Computed values

Q: What does r2SCAN give for the PtAl$_4$Si(10$\bar{1}$0) surface (R$\bar{3}$m, no. 166) (3.7 Å film)?
A: The work function is 4.6 eV.

Q: What does LDA give for a Pb$_\text{Si}$ center in β-MoSi$_2$ (1 in 18) (remark: doubtful: it includes the strain energy of another functional's geometry)?
A: The substitution energy is 3.5 eV.

Q: What does PBEsol give for a neutral V$_\text{Co}$ center in D019 Co$_3$Pt (24-atom cell)?
A: The density of states within about 0.4 eV of the Fermi level is 0.934 states/eV per atom, the spin polarisation near the Fermi level is -50.02 %, the net spin moment of the cell is 31.85 μB and the largest spin moment on one atom is 1.851 μB.

Task: estimate the r2SCAN result for a neutral Ag$_\text{i}$ center in Ba$_2$MgAg$_2$ (P4/mbm, no. 127) (30-atom cell).
Answer: density of states within about 0.4 eV of the Fermi level 0.658 states/eV per atom